DFT results

Compound  Symmetry  Case  Theory  Length of lattice vector a [Å]  Cell length b [Å]  Lattice parameter c [Å]  Average distance from the impurity site to the 4 nearest atoms [Å]  per-atom volume change ΔV/V_0 [%]
ordered Ga₀.₆Al₀.₄P  Cm  point defect S_{P} (site 4 of 5), substituted fraction x = 1/15  PBE  6.782  3.892  16.03  2.458  0.415